Computed values

| crystal | space group | system | method | result | measured |
|---|---|---|---|---|---|
| TiMoC | R3m | boron dopant on a carbon site (site 2 of 2), 1-in-8 replacement | MS-B86bl | substitutional energy 0.62 eV | - |
| LaHO2 | P21/m | - | DFT (r2SCAN) | density 5.335 g/cm^3; ⟨dNN⟩ 1.684 angstrom; cell parameter a 4.443 angstrom; unit cell dimension b 3.935 angstrom; lattice parameter c 6.413 angstrom; interaxial angle β in the conventional cell 107.3 degrees | density 5.36 g/cm³ (monoclinic) |
| Ti5Pt5Ge3Si2 | R3m | hafnium dopant on a titanium site (site 5 of 5), Hf doping level: 20% | MS0 | calculated widest DOS gap near the Fermi level EF 1.264 eV; calculated HOMO-LUMO energy gap ΔEHL 1.264 eV | - |
| Ba2LuScAu2Te6 | C2/m | - | optPBE-vdW | volume per atom 31.6 Å^3/atom | - |